Task: estimate the transition-state theory on rev-vdW-DF2//r2SCAN+rVV10 result for the reaction Mo(cht)(CO)2* + H2 → MoH(cht)(CO)2* + H* (with that H on an atom that held the fragment) on a-Si₃N₄ surface terminated by NH₂ (4.3 nm⁻²) and NH (4.3 nm⁻²), with Mo(cht)(CO)₂ chemisorbed through loss of CO from Mo(cht)(CO)₃ (1.16 nm² cell, gas at 10 Pa) (remark: not checked against measurements; a lower path may exist; its edge-sharing tetrahedra may be unusually reactive; one patch of a glass that a learned potential made; other bonds change too; the adsorbed and transition states count from slightly different forms of the surface; the product can fall back, so it assumes a further step that takes 1 s; the reference surface relaxed to a lower form; the slab has a lower form; with estimated vibrations).
Answer: log10 of the site-normalized net reaction rate in s⁻¹ at 150 °C, with competing channels neglected -18.2, log10 of the site-normalized net reaction rate in s⁻¹ at 250 °C, with competing channels neglected -16.8, log10 of the site-normalized net reaction rate in s⁻¹ at 350 °C, with competing channels neglected -15.9 and log10 of the site-normalized net reaction rate in s⁻¹ at 450 °C, with competing channels neglected -15.2

Task: estimate the LAK + Landauer transport result for Ta at the Σ3 (112)[11̄0] coherent twin boundary in bcc Mo (substituting for Mo, 2.74 solute atoms per nm²) (remark: the same calculation in r2SCAN missed its lab check on pure metals' clean boundaries; the solute hardly binds there; the solute's site lies off the boundary plane; may not be converged).
Answer: impurity-induced excess boundary resistance (resistance × area) 0.085 fΩ m², area-specific resistance 0.762 fΩ m², average reflection probability R 46.8 % and conductance per area from the Landauer formula 0.6140 ×10¹⁵ S/m²

Task: estimate the LAK on r2SCAN geometries result for an In atom (bonded to 6 O; 3.11 Å from the defect) at interstitial H (charge +1; as a hydroxyl; nearest metals In at 2.6 Å, In at 2.7 Å, Zn at 2.9 Å, In at 2.9 Å and In at 3.1 Å) in amorphous phase of In-Ga-Zn-O with 3:1:1 cation stoichiometry (remark: such values missed their lab check, which had only other elements; a learned potential made the glass).
Answer: nuclear quadrupole interaction constant C_Q(¹¹⁵In) 250 MHz

Q: What does LAK give for C_O in the Ru(0001)/a-Al₂O₃/Ru(0001) stack (1.3 Å from the electrode's outer plane at interface 1, at a site bonded to 2 Al + 1 Ru, 10.5×10¹³ per cm²) (remark: one site in one model; the defect moves or rebonds away from this site; only its sign was checked against measurements)?
A: The change in electron barrier height, ΔΦB,n (positive = higher EWF) is -0.13 eV.

Q: What does ωB97M-V without VV10//ωB97X-D3(BJ) give for gaseous Sc(SiH3)Cl2 (name: dichloro(silyl)scandium)?
A: The magnitude of the dipole moment is 0.65 D.

Task: estimate the r2SCAN+rVV10 result for an unsupported 8-cation-layer ZrO₂ (001) slab cleaved from the monoclinic P21/c phase (bare) (remark: not checked against measurements).
Answer: average surface M–O_2c bond length 2.04 angstrom, average Bader charge of 2-fold coordinated surface O -1.28 e, average surface M–O_3c bond length 2.07 angstrom, average Bader charge of 3-fold coordinated surface O -1.29 e, average surface M–O_4c bond length 2.26 angstrom and average Bader charge of 4-fold coordinated surface O -1.38 e

Q: What does ωB97M-V//ωB97X-D3(BJ) give for the TaF + O⁺ dissociation channel of isolated TaOF⁺ (remark: not checked against measurements)?
A: The reaction energy for dissociation at 0 K is 13.23 eV.

Task: estimate the non-spin-polarized r2SCAN+rVV10//rev-vdW-DF2 in VASP result for breakdown of SiH(CH₃)₂ already adsorbed on ruthenium (0001) into SiHCH₃* and CH₃* (remark: the same calculation in rev-vdW-DF2 missed its lab check; these minima needn't be the lowest).
Answer: Ea,fwd (from the adjacent pre-TS minimum) 0.355 eV and intrinsic reverse barrier from the local minimum adjoining the transition state on the product side 0.447 eV

Task: estimate the CCSD(T)//ωB97X-D3(BJ) result for the gas-phase dissociative electron attachment e⁻ + CoH2F → CoH2⁻ + F (remark: not checked against measurements; some of this molecule's thresholds have a large triples correction; a ground state's spin is unsure; a species has a lower, rearranged form).
Answer: thermochemical threshold Eth(0 K) 2.22 eV

Task: estimate the DFT (r2SCAN) result for tin at the Σ5 (310)[001] symmetric tilt grain boundary in fcc rhodium (substituting for Rh 1.8 Å from the boundary plane, one solute atom per 0.91 nm²) (remark: this method missed its lab check).
Answer: impurity segregation energy with respect to the substitutional position in bulk Rh (negative = attractive) -0.24 eV

Q: What does B2GP-PLYP-D3(BJ)//ωB97X-D3(BJ) give for the CBrI + H channel of gas-phase CHBrI dissociation (remark: not checked against measurements)?
A: The dissociation energy at 0 K is 3.81 eV.

Task: estimate the DFT (LDA) result for layered hexagonal (held flat) GaN with B on 8.33% of the cation sites (clamped to the wurtzite phase's (0001) plane at 0% biaxial strain, one quasi-random Ga44B4N48 cell) (remark: the same calculation in HSE06 missed its lab check).
Answer: calculated band gap (counting any defect levels) 2.44 eV